Crystal  Space group  System  Theory  Result
Zr2Nb3C2N3  I4mm, no. 107  +3% isotropic strain within the (100) plane  RPBE  near-Fermi-level density of states (DOS, window half-width ≈ 0.2 eV) 0.380 states/eV per atom
W4Cr  R-3m, no. 166  -2% isotropic strain within the (11-20) plane  GGA-PBEsol  near-Fermi-level density of states (DOS, window half-width ≈ 0.2 eV) 0.545 states/eV per atom; E(ε) − E(0) 21.10 meV atom⁻¹; average in-plane stress (tensile positive) -11.70 GPa